First-principles data

## CGe3Si4 (P-43m), +2% biaxial strain parallel to (111)
GFN1-xTB (tight binding) results
theoretical E_gap: 0.00 eV